Task: estimate the PBE result for HfTiO$_4$ (Pmmn) (10 GPa).
Answer: mean electron effective mass 0.95 m_e

Q: What does LDA give for LiLaSb$_2$O$_7$ (I-4m2) (biaxially strained by -4.5% in the (001) plane)?
A: The mean electron effective mass is 0.27 m_e.

Task: estimate the LDA result for Cu2O (Pn-3m).
Answer: mean electron effective mass 0.95 m_e
Measurements on it find an electron mass of 0.99 m_e (cuprite, polaron mass, before polaron correction).

Task: estimate the PBE+D4 result for Cd2SSe (P3m1) (+0.5% biaxial strain in the (0001) plane).
Answer: mean electron effective mass 0.08 m_e

Task: estimate the PBEsol result for Ge$_3$Si$_7$ (R3m) ((010) plane strained biaxially by +1.6%, remaining dimensions unchanged) (remark: doubtful: the gap is so narrow that the bands may be inverted).
Answer: mean electron effective mass 0.27 m_e

Task: estimate the rev-vdW-DF2 result for Ge$_2$BiSbTe$_5$ (P3m1).
Answer: mean electron effective mass 0.11 m_e

Task: estimate the LDA result for CaHf2O5 (Cmcm) (+1.5% biaxial strain in the (001) plane, other dimensions held).
Answer: mean electron effective mass 1.83 m_e

Task: estimate the LDA result for GeFCl (P4/nmm).
Answer: mean electron effective mass 0.41 m_e